{"compound": "Zr₂GeSiO₈", "space_group": "I4̄, #82", "method": "r2SCAN", "calculated bandgap [eV]": 4.7}